ωB97X-D3(BJ) predicts that gaseous VEt3(OH) (name: triethyl(hydroxo)vanadium) has a max. bond angle C-V-O of 117 °.